DFT results

According to PET-OMat-S (machine-learned potential), intermetallic MoCo₂Ni [P4/mmm] has a compression modulus of 232 GPa.
At the GGA-PBEsol level, SrCoSb (strontium cobalt antimonide) [P6₃/mmc] shows a compression modulus of 64 GPa.
At the PET-OMAD-S (machine-learned potential) level, CaMgMo2N6 [P1] shows a compression modulus of 91 GPa.
At the MACE-MPA-0 (machine-learned potential) level, intermetallic Ti₂WSn [Cmcm] shows a compression modulus of 167 GPa.
At the SevenNet-0 (machine-learned potential) level, intermetallic TiNiCuAl [P3̄m1] shows a compression modulus of 150 GPa.
At the r²SCAN level, intermetallic NbCu₇ [Fm3̄m] shows a compression modulus of 152 GPa.
According to r²SCAN, InGa2AlP4 [P-42m] has a compression modulus of 84 GPa.
According to GGA-PBEsol, intermetallic Ti₄VIn₃ [I4/mmm] has a compression modulus of 120 GPa.